Compound	Case	Theory	Remark	Result
methylated amorphous SiO₂ as a model for SiOCH, with 2.8 Si–CH₃ nm⁻² and 1.4 OH nm⁻²	reaction [C4H9O3P]H* + MoCl5 → [C4H9O3P]MoCl4* + HCl at a full inhibitor layer of butylphosphonic acid (bound by BuPO3H2 + OH* → PC4H10O3* + H2O; 0.7 per nm²), cell footprint 1.45 nm², gas pressure set to 10 Pa	transition-state theory on r²SCAN+rVV10	not checked against measurements; a chelated product may be lower; one patch of a glass that a learned potential made; the slab may have a lower form; with estimated vibrations	log10(r_net / s⁻¹) per site at 250 °C, competing reactions neglected 2.1; log10(r_net / s⁻¹) per site at 400 °C, competing reactions neglected 2.2; log10(r_net / s⁻¹) per site at 550 °C, competing reactions neglected 2.0
bare W(110)	reaction HfCp2Me2 → Hf(C5H5)2Me* + Me* (HfCp2Me2 = bis(cyclopentadienyl)dimethylhafnium) at a full inhibitor layer of (dimethylamino)trimethylsilane (bound by SiMe3(NMe2) → SiC5H14N* + ½ H2; 2.0 per nm²), less one molecule per cell,, 1.48 nm² cell, gas at 10 Pa	transition-state theory on r²SCAN+rVV10	not checked against measurements; the product can fall back, so it assumes a further step that takes 1 s; with estimated vibrations	log10(r_net / s⁻¹) per site at 150 °C, competing reactions neglected 4.1; log10(r_net / s⁻¹) per site at 250 °C, competing reactions neglected 4.1; log10(r_net / s⁻¹) per site at 350 °C, competing reactions neglected 3.4
amorphous Al₂O₃ with 7.2×10¹⁴ OH/cm²	reaction O-H* + MoO2Cl2 → O-MoO2Cl* + HCl at a full inhibitor layer of CF3COOH (bound by CF3COOH + OH* → C2O2F3* + H2O; 3.6 per nm²), cell footprint 1.11 nm², gas pressure set to 10 Pa	transition-state theory on ωB97M-V//r²SCAN+rVV10	not checked against measurements; an unconfirmed saddle; one patch of a glass that a learned potential made; other bonds change too; the slab has a lower form; with estimated vibrations	log10(r_net / s⁻¹) per site at 250 °C, competing reactions neglected -7.8; log10(r_net / s⁻¹) per site at 400 °C, competing reactions neglected -6.2; log10(r_net / s⁻¹) per site at 550 °C, competing reactions neglected -5.2
clean (0001) surface of ruthenium	reaction Ta(NMe2)5 → Ta(NMe2)4* + NMe2* (Ta(NMe2)5 = pentakis(dimethylamido)tantalum) at a full inhibitor layer of (dimethylamino)trimethylsilane (bound by SiMe3(NMe2) → SiC5H14N* + ½ H2; 1.9 per nm²), cell footprint 1.57 nm², gas pressure set to 10 Pa	transition-state theory on rev-vdW-DF2//r²SCAN+rVV10	not checked against measurements; a product has no bond to the surface, and might desorb; the inhibitors move aside, over an unknown barrier; the product can fall back, so it assumes a further step that takes 1 s; with estimated vibrations	log10(r_net / s⁻¹) per site at 150 °C, competing reactions neglected -31.8; log10(r_net / s⁻¹) per site at 250 °C, competing reactions neglected -27.0; log10(r_net / s⁻¹) per site at 350 °C, competing reactions neglected -23.8